Calculated properties

Q: What does ωB97M-V/SMD//B3LYP-D4 give for Si nitride Si-N bond cleavage by OH⁻ (SiF₃-NHSiH₃ cluster, aqueous phase) (with 4 extra explicit water molecules and 1 M etchant, via an associative route) (remark: this method missed its lab check)?
A: The Gibbs free energy of the reactant complex relative to the separated reactants at 25 °C is 6.3 kJ mol⁻¹, the Gibbs free energy of the first intermediate (adduct) relative to the separated reactants at 25 °C is -75.0 kJ mol⁻¹, the relative Gibbs energy of TS2 (hydrogen transfer, 25 °C, separated reactants as zero) is -15.2 kJ mol⁻¹, the relative Gibbs energy of the adduct INT2 (25 °C, separated reactants as zero) is -22.2 kJ mol⁻¹, the Gibbs free energy of the third intermediate (adduct) relative to the separated reactants at 25 °C is -39.7 kJ mol⁻¹ and the Gibbs energy ΔG of the post-reactive complex relative to the reactants at infinite separation (25 °C) is -97.8 kJ mol⁻¹.